Simulation summary

When a free-standing 2D crystal of Al₂MgS₄ (R3̄m, No. 166) (1 layer thick) is calculated with LDA, the IP is 5.5 eV.

We ran SCAN on a free-standing 2D crystal of ordered CrBr₀.₅Cl₂.₅ (remark: doubtful) and found that its IP is 7.2 eV.

We ran PET-MAD-S 1.6 (machine-learned potential) on a free-standing 2D crystal of ordered Sb₂Te₀.₂₅S₂.₇₅ and found that its mixing energy relative to isostructural Sb₂Te₃ and Sb₂S₃ sheets is 22.27 meV atom⁻¹.

When ordered Na₀.₇₅Li₀.₂₅H (Pm3̄m, No. 221) is calculated with PW91, the bulk modulus K is 26 GPa.

We ran PBEsol on the (110) surface of L10 NiFe (P4/mmm) (3.5 Å film) and found that its magnetic moment per atom is 1.8 μ_B/atom.

We ran r2SCAN on the (001) surface of rock-salt ScN (Fm-3m) (9.0 Å film) and found that its conduction band minimum below the vacuum level is 3.3 eV.

We ran LDA on NbO₄Ti (Cmmm, No. 65) and found that its density of states N(E) averaged over approximately E_F ± 0.2 eV is 0.550 states/eV per atom.

When Li incorporated on the Mg sublattice (LiMg) in Cr₂MgO₄ (I4₁/amd, No. 141) (1 out of 4) is calculated with PBEsol (remark: doubtful), the total spin moment m_s of the cell is 0.000 μB and the max. atomic spin moment m_s is 2.624 μB.